Calculations on an F guest atom in an interstitial hole of the asymmetric 70° (10 $\bar{6}$ $\bar{4}$ 1)/(8 $\bar{6}$ $\bar{2}$ $\bar{9}$) grain boundary of A3 (hcp) Ru (site no. 42 of 79 in order of increasing energy from a machine-learning potential, 0.99 solutes per nm²) with RPBE (remark: not checked against measurements; it moved off that site as it relaxed) yield a segregation energy from its most stable site in bulk Ru (negative if bound) of -1.11 eV.